Compound; Symmetry; Case; Theory; Result
Ge2 S1 Se1; -; 2D sheet, under an in-plane biaxial strain of +1.2%; DFT (PBEsol); "average nearest-neighbour interatomic distance 2.436 Å; distance between the outermost atomic planes 2.478 Å; distance from germanium to the closest atom in its first coordination shell 2.363 Å; maximum first-shell Ge–neighbour separation r_max 3.030 Å"
La2 Lu1 O6 Sc1; Pm; fixed La2YLuO6 cell; DFT (PBE); "average nearest-neighbour interatomic distance 2.212 Å; average of the 7 shortest interatomic distances from the Sc site 2.562 Å"